Computed values

bare α-quartz SiO2(0001), closed by siloxane bridges, etch step (*O)SiF3 + HCl(g) → *OH + SiClF3(g) (HCl breaking the last Si-O back bond; once the site has reacted with 3 HF), 1.44 nm² cell / r2SCAN+rVV10 (remark: charges from the smooth valence density) / q_Bader(reacting Si) at the TS: 3.24 e / q_Bader(reacting O) at the TS: -1.54 e / q_Bader(reacting Cl) at the TS: -0.62 e / q_Bader(reacting H) at the TS: 0.58 e